FeSbSe (P21/c): theory against experiment

Density
- calculated, r2SCAN+rVV10: 7.99 g/cm³
- calculated, r²SCAN: 7.9 g/cm³
- calculated, rev-vdW-DF2: 7.86 g/cm³
- calculated, HSE06: 8.081 g/cm³
- calculated, optB88-vdW: 7.7 g/cm³
- expt.: 7.65 g/cm³ (arsenopyrite type, 298 K, X-ray density)